Calculated properties

trigonal ordered WS₀.₅Se₁.₅ (space group P3m1), iron substitutional on tungsten (Fe_W) (next to 6 Se), 25% Fe by DFT-LDA (remark: doubtful: the moment doesn't fit the electron count, so bands are partly filled on this k-mesh) => calculated energy of the lowest unoccupied state relative to the highest occupied state 0.000 eV
rhombohedral SnGe₃Se₂Te₂ (space group R3m), neutral selenium vacancy defect (Vac_Se) (next to 3 Ge and 3 Sn), 32-atom cell by B3LYP => calculated energy of the lowest unoccupied state relative to the highest occupied state 0.564 eV